First-principles data

Within r2SCAN, Au incorporated on the Si sublattice in beta-Si3N4 (relaxed off-site Au configuration, -3 charge state) is found to have an on-site force constant of Au along the softest direction of 5.5 eV/Å², an Au self-force constant in the principal direction of intermediate stiffness of 13.9 eV/Å² and an on-site force constant of Au along the stiffest direction of 31.4 eV/Å².
Within HSE06, Au on C's site in 4H-SiC (P63mc) (4H polytype, hexagonal (h) C site, charge +3) (remark: from a small supercell, whose images affect the defect strongly) is found to have an on-site force constant of Au along the softest direction of 15.9 eV/Å², an Au self-force constant in the principal direction of intermediate stiffness of 15.9 eV/Å² and an on-site force constant of Au along the stiffest direction of 16.3 eV/Å².
Within PBEsol, Au incorporated on the Mg sublattice in magnesium oxide MgO (defect charge +1, spin magnetic moment 2 μB) is found to have a direction-independent on-site spring constant k of gold of 20.7 eV/Å².
Au incorporated on the Ga sublattice in beta-Ga2O3 (C2/m) (octahedral Ga site, +2 charge state) was studied in PBEsol, where its on-site force constant of Au along the softest direction equals 39.5 eV/Å², its Au self-force constant in the principal direction of intermediate stiffness equals 48.1 eV/Å² and its on-site force constant of Au along the stiffest direction equals 51.2 eV/Å².
Au incorporated on the Si sublattice in zinc-blende GeSi (ordered model, q = -1) was studied in HSE06 (remark: rough, as its electronic state depends on the k-points; the force constants are rough), where its on-site force constant of Au along the softest direction equals 7.1 eV/Å², its Au self-force constant in the principal direction of intermediate stiffness equals 11.5 eV/Å² and its on-site force constant of Au along the stiffest direction equals 11.6 eV/Å².
An Au substitutional in cubic C (Fd-3m) (uncharged, 3 unpaired e⁻) was studied in HSE06 (remark: from a small supercell, whose images affect the defect strongly), where its direction-independent on-site spring constant k of gold equals 42.6 eV/Å².